Be on Al's site next to Zr on Al's site in wurtzite AlN (space group P63mc) (in its lowest form at each charge) was studied in r2SCAN meta-GGA (remark: its two charges lie on unlike sites or axes; one charge would lose its carrier to a band; not checked against measurements), where its (1+/0) donor level above the valence band equals -0.02 eV, its pressure coefficient of ε(+1/0) − E_V equals -19 meV/GPa and its pressure derivative of the (+1/0) level depth below the conduction-band minimum equals 61 meV/GPa.

Within rev-vdW-DF2, the band of the bend of GeH bonded to three Si (2 modes per cell) at the reacting site before the step Br* + H* → HBr(g) (at neighbouring atoms of two dimers in one row (Ge-Br and Ge-H)) on Si(001)-2×1 with all other surface sites capped by H (supercell cross-section 2.4 nm²) is found to have an intensity-weighted average harmonic wavenumber of 535 1/cm.

An In atom (bonded to 6 O at 2.06 to 2.48 Å) in amorphous indium gallium zinc oxide with an atomic ratio of In:Ga:Zn = 4:1:1 (pristine, quenched model 6) was studied in r2SCAN meta-GGA (remark: such values missed their lab check, which had only other elements; a learned potential made the glass; the sign means little, as η is near 1), where its ¹¹⁵In NMR quadrupolar coupling parameter C_Q equals -210 MHz and its electric field gradient asymmetry parameter equals 0.96.

Within HISS, a N–vacancy defect pair (NO–VGa) in monoclinic gallium oxide (Ga site: 4-fold O coordination, mean distance 1.84 Å, O site: 3-fold Ga coordination, mean distance 1.87 Å, net moment 0 μB (q = -2) and 1 μB (q = -3)) (remark: one charge is never the lowest (negative U); a lower electronic state was found; the pair isn't bound at some charges; such values missed their lab check) is found to have a vertical defect-to-conduction-band transition energy, initial charge -3 of 4.44 eV.

Within optB88-vdW//rev-vdW-DF2, CH₃CH₂CH₂CH₂* → CH₃CH₂CHCH₂* + H* on Ir(100) (remark: the same calculation in rev-vdW-DF2 missed its lab check) is found to have a barrier height from the adsorbed reactant to the transition state of 0.32 eV.

Within HISS, an O vacancy with added S near the interface of amorphous HfO2 on amorphous In2O3 (0.0 Å into the amorphous HfO2 from interface 1) (remark: one site in one model; a metastable level in HSE06; includes a wider rearrangement of the stack; its depth differs with its charge; the same calculation in HSE06 missed its lab check) is found to have a trap energy E_T − E_V for the +3/+2 transition, with respect to the a-In₂O₃ valence band of 1.35 eV.

A Br interstitial defect (Brᵢ) in cubic palladium (Pd) (space group Fm-3m) (p(HBr) = p(H₂) = 1 bar, assuming no compound formation) was studied in r²SCAN+rVV10 on rescaled r²SCAN geometries (remark: not checked against measurements; run without spin, though r2SCAN would give the crystal moments; the small cell strains the interstitial, raising its energy), where its base-10 logarithm of the solid solubility of bromine at 100 °C in atoms per matrix atom equals -65.8, its base-10 logarithm of the solid solubility of bromine at 400 °C in atoms per matrix atom equals -38.9 and its base-10 logarithm of the solid solubility of bromine at 800 °C in atoms per matrix atom equals -26.4.

Within r²SCAN-D4/SMD//B3LYP-D4, Si-C bond cleavage of the SiF₃-C₂H₅ cluster by the HF₂⁻ anion in aqueous solution (pristine or plasma-exposed low-k film model) (associative alternative to the lowest reaction path identified, at 1 M etchant with 3 more explicit waters) (remark: this method missed its lab check) is found to have an overall free-energy barrier ΔG‡ (25 °C, largest climb from the reactants or any earlier minimum) of 105.5 kJ/mol.

Within HSE06 on r²SCAN geometries, an O atom (bonded to 1 Ga and 2 Zn at 1.83 to 1.95 Å) in amorphous gallium zinc oxide with an atomic Ga:Zn ratio of 1:2 (pristine, quenched model 3) (remark: such values missed their lab check; a learned potential made the glass; the sign means little, as η is near 1) is found to have a ¹⁷O NMR quadrupolar coupling parameter C_Q of 4.60 MHz.

EtSH adsorbed on zinc-blende ZnS(110), with one H2S for each top Zn, a third of them split into SH and H (coverage 0.82 per nm², reacted: its S on 1 Zn, H2S came loose from the slab, and in the surface 1 S-Zn bond opened) was studied in r²SCAN+rVV10 (remark: not checked against measurements; other products may be lower), where its reaction energy for chemisorption from the gas, with reaction at the surface (negative = exothermic) equals -0.52 eV.

Within r2SCAN meta-GGA, P migration by the interstitial mechanism in Cu2O (space group Pn-3m) (path: the lowest for long-range travel, charge +1) (remark: not checked against measurements) is found to have a migration barrier of 1.44 eV.

a single Ir adatom at an A step (with a square microfacet) of Pt(111) was studied in transition-state theory on PBEsol (remark: the same calculation in r2SCAN+rVV10 missed its lab check on barriers; functionals disagree on its spin), where its terrace hopping rate per path at 25 °C equals 7.1e+08 s⁻¹, its terrace hopping rate per path at 100 °C equals 3.8e+09 s⁻¹, its terrace hopping rate per path at 250 °C equals 2.6e+10 s⁻¹ and its terrace hopping rate per path at 400 °C equals 7.6e+10 s⁻¹.

the reaction Mo(cyclo[CCHCHCHCHCH])* → Mo* + cyclo[CCHCHCHCHCH]* on Si-terminated Mo5Si3(110) was studied in harmonic transition-state theory on r²SCAN+rVV10//rev-vdW-DF2 (remark: the same calculation in rev-vdW-DF2 missed its lab check on barriers; DFT didn't follow the whole path; the saddle is mainly another motion than the bond's breaking), where its log₁₀ of the forward rate constant k_f (s⁻¹) at 200 °C equals -13.2, its log₁₀ of the forward rate constant k_f (s⁻¹) at 300 °C equals -8.5, its log₁₀ of the forward rate constant k_f (s⁻¹) at 400 °C equals -5.2 and its base-10 logarithm of the per-site reverse rate constant in s⁻¹ at 300 °C and unit coverages equals 3.9.

A W dopant on a Zr site (WZr) in cubic zirconium carbide (ZrC) (space group Fm-3m) was studied in RPBE on r²SCAN geometries (remark: not checked against measurements), where its defect formation energy of dissolved W, chemical potentials fixed by bulk W and bulk Zr equals 1.66 eV.

Within r²SCAN on r²SCAN+rVV10 geometries, an F atom (bonded to C, and to Si of the surface) of intact adsorbed octafluorocyclobutane on clean β-Si₃N₄(0001) surface (surface coverage 0.67 nm⁻²) (remark: the surface is metastable, as it has a lower form; at best metastable, as a reacted form is lower) is found to have a Bader effective charge of fluorine in the ground state of -0.71 e, a F Bader charge (core-hole state, incl. hole charge) of -0.02 e and a Bader electrons gained by the adsorbate upon core-hole creation (overestimates the charge transfer) of 0.14.

Within r²SCAN on r²SCAN+rVV10 geometries, an O atom (bonded to C and Ti) of intact adsorbed Ti(OMe)4 on hydroxylated (-111) surface of monoclinic HfO₂ with 2.3 terminal and 2.3 bridging OH groups per nm² (surface coverage 0.76 nm⁻²) (remark: a bond of the surface opens) is found to have a Bader effective charge of oxygen in the ground state of -1.14 e, an O Bader charge (core-hole state, incl. hole charge) of -0.69 e and a Bader electrons gained by the adsorbate upon core-hole creation (overestimates the charge transfer) of 0.26.

GaSb (F-43m) with C on 6.25% of the Sb sites (1.1×10²¹ cm⁻³) (periodic array of neutral dopants, at the undoped r2SCAN+rVV10 lattice, no spin-orbit coupling) was studied in HSE06 on r²SCAN geometries (remark: this method missed its lab check), where its blue shift of the absorption edge equals 0.147 eV, its optical (conductivity) effective mass of holes equals 0.365 m₀ and its plasma energy E_p without background dielectric screening equals 2.04 eV.

Within rev-vdW-DF2//r²SCAN+rVV10, the reaction H(g) + Cl* → HCl(g) (abstraction by a radical) at a surface Si atom on otherwise H-passivated 4H-SiC(0001) (H on an adjacent Si, 0.98 nm² surface cell) (remark: r2SCAN+rVV10 missed its lab check on barriers) is found to have an activation barrier relative to the adsorbed state of 0.32 eV, a ΔE_TS with reactants at infinite separation as reference of 0.28 eV and an E_a,rev (from adsorbed products) of 0.32 eV.

the WSi₂(112) surface reaction SiHCl₃* → SiHCl₂* + Cl* (tetragonal structure, Si-terminated slab, 14.5 at./nm² of preadsorbed Si) (cell cross-section 1.24 nm^2) was studied in optB88-vdW//rev-vdW-DF2 (remark: the same calculation in rev-vdW-DF2 missed its lab check on clean surfaces' barriers; the surface itself rearranges; an adsorbed state may be short-lived; the search may have missed a lower arrangement of the layer; the saddle is mainly another motion than the bond's breaking), where its reverse activation energy relative to the separately adsorbed products equals 1.91 eV.

Within PBEsol on rescaled r²SCAN geometries, a self-supporting film (orientation (100), thickness 1.24 nm) of cubic cobalt disilicide (CoSi₂) (space group Fm-3m) (9-atomic-layer slab, Si termination on both surfaces, ordered O overlayer adsorbed on the upper one at a coverage of 7.1 atoms/nm²) (remark: not checked against measurements) is found to have an adsorption energy per O atom relative to ½ O₂ (negative = bound, no ZPE) of -3.28 eV.

Within transition-state theory on r²SCAN+rVV10, a single adsorbed Ag atom on θ-TaN(0001) bearing a full NH layer at the next N positions (remark: this method missed its lab check on barriers; the program warned about an electronic state; the slab's magnetism may be an artefact; an idealized termination; the prefactor is assumed, and may be tenfold off) is found to have a jump rate per path along the easiest diffusion direction at 25 °C of 2.5e+11 s⁻¹.

interstitially incorporated H close to where an amorphous Al₂O₃ film meets a single layer of MoS₂ (2.4 Å inside a-Al₂O₃ from interface 1, coordinated by 1 O (q = +1) or 1 H (q = -1)) was studied in TASK (remark: one site in one model; a metastable level in HSE06; the defect moves or rebonds away from this site; the same calculation in HSE06 missed its lab check), where its E_t − E_V (0/-1, ML MoS₂) equals 0.65 eV.

Within ωB97M-V//ωB97X-D3(BJ), gaseous La(NH2)(OEt)2 (name: amidodiethoxolanthanum) is found to have a N 2p contribution to the hole orbital after ionisation without geometry relaxation of 87 %, a La 5d contribution to the hole orbital after ionisation without geometry relaxation of 8 % and a √⟨r²⟩ of the orbital emptied upon vertical ionization of 1.4 Å.

the gas-phase protolysis AlCl2F + HF → AlClF2 + HCl was studied in r²SCAN-D4//ωB97X-D3(BJ), where its heat of reaction ΔH at 298 K equals -25.8 kJ/mol.

Within scalar-relativistic r²SCAN, the isolated neutral Ta–Hg diatomic system (lowest-energy state found, separate α and β spatial orbitals) is found to have a N↑ − N↓ at 1 Å separation of 5, a N↑ − N↓ at 1.1 Å separation of 5, a N↑ − N↓ at 1.2 Å separation of 5, a N↑ − N↓ at 1.3 Å separation of 5, a N↑ − N↓ at 1.4 Å separation of 5 and a N↑ − N↓ at 1.5 Å separation of 5.

Within RPBE on r²SCAN geometries, an additional rhenium atom in the amorphous TiSi matrix (inserted into the largest voids, then relaxed, average over sites) (remark: the same calculation in r2SCAN missed its lab check; a learned potential made the glass; single hops understate the barrier to diffusion) is found to have a lowest hopping barrier (single jump) of 1.34 eV and a solution energy at the saddle point of the lowest-barrier hop, relative to bulk Re of 1.41 eV.

Within rev-vdW-DF2//r²SCAN+rVV10, the reaction In(DME)* + 3 F* → In vacancy + InF3(DME)(g) (DME = 1,2-dimethoxyethane) at a top In atom (originally bonded to 6 F) on (01-12) surface of InF₃ (1.17 nm^2 surface supercell) (remark: not checked against measurements) is found to have an energy change on desorption of the etch product of 3.90 eV.

Within r²SCAN+rVV10, calcium- and zirconium-codoped wurtzite Al₀.₇₅Sc₀.₂₅N, with 8.33% and 8.33% of cation sites occupied, respectively (stress-free, single Al₂₈Sc₁₂Zr₄Ca₄N₄₈ special quasirandom structure, collective polarization reversal through the hexagonal-BN-like intermediate) is found to have a mean anion–cation relative displacement of 1.004 Å and a Z* of an anion averaged over its travel of -3.05 e.

One impact of a neutral 25 eV H atom on clean Ru(0001) surface (target at 0 K, bombarded at normal incidence, line of incidence 0.77 Å from Ru in the surface plane and 1.30 Å from Ru 2.0 Å beneath it, depth zero at the highest host atom, negative on the vacuum side) was studied in r²SCAN molecular dynamics (remark: one trajectory, not a mean; leaves out the loss to the electrons, which may be larger), where its projectile–nearest-atom separation at 0.1 fs equals 2.82 Å, its projectile–nearest-atom separation at 1 fs equals 2.22 Å, its projectile–nearest-atom separation at 1.9 fs equals 1.64 Å, its projectile–nearest-atom separation at 2.8 fs equals 1.13 Å, its projectile–nearest-atom separation at 3.8 fs equals 1.01 Å and its projectile–nearest-atom separation at 4.8 fs equals 1.48 Å.

the TS geometry for migration of atomic sulfur into the TaSi₂(10-12) surface terminated by Si (1.0 × 10¹⁴ S atoms/cm², between the preferred adsorption site and the preferred site up to 2.15 Å below the surface) was studied in rev-vdW-DF2, where its vertical position of S above the clean surface's outermost atoms equals -1.83 Å, its nearest S–Si separation equals 2.26 Å, its nearest S–Ta separation equals 2.35 Å and its Bader charge on S equals -1.28 e.

A B–Ti defect pair (BMg–TiMg) in magnesium oxide (MgO) (ground-state structure at each charge state q) was studied in DD-r²SCAN (remark: the supercell may bias an open shell's anisotropy; not checked against measurements), where its minimum dE_f/dε over defect orientations for biaxial tensile strain in the (001) plane, q = +2, E_F at the VBM equals -108 meV/%, its largest (most positive) strain derivative of the formation energy among defect orientations, (001) biaxial tension, charge state +2, Fermi level at the valence band maximum equals -62 meV/%, its strain sensitivity of the defect formation energy under [110] uniaxial tensile stress, signed minimum over orientations (q = +2, Fermi level at VBM) equals -74 meV/% and its max. dE_f/dε over orientations (uniaxial stress ∥ [110], tensile ε > 0, q = +2, E_F = E_VBM) equals -8 meV/%.

The band of the O-H stretch of hydrogen-bonded OH bonded to Si (the lower in wavenumber of 2 such; one mode per cell) at the reacting site before the step In-O-H* + HfCl4 → In-O-HfCl3* + HCl (earlier: InMe3 binds at O-H and loses Me as CH4, then H2O replaces the grafted group's Me with OH, releasing CH4 (twice)) on low-cristobalite SiO₂(101) (single-silanol coverage: 4.9 nm⁻²) (supercell cross-section 1.6 nm²) was studied in rev-vdW-DF2 (remark: not checked against measurements), where its infrared intensity I_⊥ (per cell, field perpendicular to the surface plane) equals 140 km/mol.